1. C$_{12}$H$_{12}$Br$_2$CuN$_2$ in No. 15: HSE06 calculated energy band gap 2.91 eV
2. Rb$_3$OsBr$_2$F$_6$ in No. 164: HSE06 calculated energy band gap 2.82 eV
3. Y$_5$NiGa$_2$ in No. 55: r²SCAN calculated energy band gap 0.00 eV
4. YNiRhGa2 in I-4m2: r²SCAN calculated energy band gap 0.00 eV
5. C$_5$H$_{16}$Cl$_2$O$_9$P$_2$Zn in No. 2: HSE06 calculated energy band gap 6.26 eV
6. Na3Ca2PaS6 in C2/m: HSE06 calculated energy band gap 3.46 eV
7. MgAuZn in P-62m: r²SCAN calculated energy band gap 0.00 eV
8. InIBr in No. 5: r2SCAN+rVV10 calculated energy band gap 2.34 eV